{"compound": "CuZn2AlS4", "space_group": "No. 31", "method": "r2SCAN", "modulus of rigidity [GPa]": 36, "tensile modulus [GPa]": 95}
{"compound": "CsMgSiTe3", "space_group": "No. 12", "method": "r2SCAN+rVV10", "modulus of rigidity [GPa]": 14, "tensile modulus [GPa]": 35}
{"compound": "Ge5O8(OH)4", "space_group": "No. 2", "method": "r2SCAN+rVV10", "modulus of rigidity [GPa]": 84, "tensile modulus [GPa]": 218}
{"compound": "chalcopyrite BeSnAs2", "space_group": "No. 122", "method": "r2SCAN", "modulus of rigidity [GPa]": 47, "tensile modulus [GPa]": 114}
{"compound": "Ca5YGe3", "space_group": "Imm2", "method": "r2SCAN", "modulus of rigidity [GPa]": 27, "tensile modulus [GPa]": 67}
{"compound": "Ni2Se3", "space_group": "P-31c", "method": "r2SCAN+rVV10", "modulus of rigidity [GPa]": 38, "tensile modulus [GPa]": 98}
{"compound": "CrB-type scandium monosilicide", "method": "r2SCAN", "modulus of rigidity [GPa]": 76, "tensile modulus [GPa]": 184}
{"compound": "Cr4C3N", "space_group": "No. 187", "method": "r2SCAN", "modulus of rigidity [GPa]": 285, "tensile modulus [GPa]": 680}
{"compound": "Zr14N15", "space_group": "No. 164", "method": "r2SCAN", "modulus of rigidity [GPa]": 132, "tensile modulus [GPa]": 336}
{"compound": "cadmium(II) telluride", "space_group": "No. 61", "measured": "CdTe (F-43m): shear modulus 14.2 GPa; CdTe (zincblende, F-43m): Young's modulus 37 GPa", "method": "r2SCAN+rVV10", "modulus of rigidity [GPa]": 11, "tensile modulus [GPa]": 25}
{"compound": "pyrite-type NiAs2", "space_group": "Pa-3", "method": "LDA", "modulus of rigidity [GPa]": 70, "tensile modulus [GPa]": 180}
{"compound": "LiNi16Si24Te8", "space_group": "No. 166", "method": "r2SCAN", "modulus of rigidity [GPa]": 27, "tensile modulus [GPa]": 68}